compound	symmetry	case	functional	result
orthorhombic Pd-Pt-Cd-Pb compound PdPtCdPb	No. 63	(010) face	r2SCAN meta-GGA	surface energy σ 0.62 J/m²
orthorhombic Zn$_2$InAsSe$_2$	No. 44	-	DD-r2SCANH with spin-orbit coupling	DD-r²SCANH direct–fundamental gap difference E$_g$,dir − E$_g$ 0.00 eV